Simulation summary

Calculations on a surface Hf atom (bonded to 6 O, and to N of the adsorbate; 1.7 Å below the adsorbate-free surface's top heavy atom) beside intact adsorbed NH on hydroxylated monoclinic HfO2(-111), with 2.3 terminal OH and 2.3 bridging OH per nm² (coverage 0.76 per nm²) with HSE06 ΔSCF on r2SCAN+rVV10 geometries (remark: its lab check passed, but had no case like this; its calibration, in a metal, may not carry over; less sure for a transition metal in a compound) yield a core-level Hf 4f7/2 binding energy (from the vacuum level of the adsorbate-free surface, calibrated to one measured line) of 21.22 eV.
With HSE06 ΔSCF on r2SCAN+rVV10 geometries, we obtain for a Hf atom (in a molecule with no bond to the surface; bonded to 12 C) of intact adsorbed HfCp2Me2 on amorphous Al2O3 with 7.2 OH per nm² (coverage 0.90 per nm²) (remark: its lab check passed, but had no case like this; one small patch, and a learned potential made the glass; the surface is metastable, as it has a lower form; its calibration, in a metal, may not carry over; less sure for a transition metal in a compound) a core-level Hf 4f7/2 binding energy (from the vacuum level of the adsorbate-free surface, calibrated to one measured line) of 20.14 eV.
Calculations on a Hf atom (in C7H14HfN3; bonded to 3 N and 5 C, and to O of the surface) of the adsorbed product of the step O-Hf(C5H5)(NMe2)2* + N2H4 → O-Hf(C5H5)(NMe2)(NHNH2)* + HNMe2 (earlier: HfCp(NMe2)3 binds at O-H and loses NMe2 as HNMe2) on α-cristobalite SiO2(101) with 4.9 Q³ silanols/nm² (adsorbate coverage of 0.61 per nm²) with r2SCAN ΔSCF on r2SCAN+rVV10 geometries (remark: its lab check passed, but had no case like this; its calibration, in a metal, may not carry over; the product may have lower forms; less sure for a transition metal in a compound) yield a core-level Hf 4f7/2 binding energy (from the vacuum level of the adsorbate-free surface, calibrated to one measured line) of 21.67 eV.
With r2SCAN ΔSCF on r2SCAN+rVV10 geometries, we obtain for a Hf atom (in a molecule with no bond to the surface; bonded to 3 N and 5 C) of intact adsorbed HfCp(NMe2)3 on bare (100) face of MgO (adsorbate coverage of 0.71 per nm²) (remark: its lab check passed, but had no case like this; its calibration, in a metal, may not carry over; less sure for a transition metal in a compound) a core-level Hf 4f7/2 binding energy (from the vacuum level of the adsorbate-free surface, calibrated to one measured line) of 20.88 eV.
With PBEsol ΔSCF on r2SCAN+rVV10 geometries, we obtain for a Hf atom (bonded to 4 N, and to O of the surface) of intact adsorbed Hf(NMe2)4 on AlN(0001), with OH on three in four of the top Al atoms and H2O on the rest (coverage 1.00 per nm²) (remark: its lab check passed, but had no case like this; the slab has an unscreened polarization field; the surface is metastable, as it has a lower form; the slab's own field lowers the top's lines by roughly 0.55 eV against the substrate's; its calibration, in a metal, may not carry over; at best metastable, as a reacted form is lower; less sure for a transition metal in a compound) a core-level Hf 4f7/2 binding energy (from the vacuum level of the adsorbate-free surface, calibrated to one measured line) of 19.95 eV.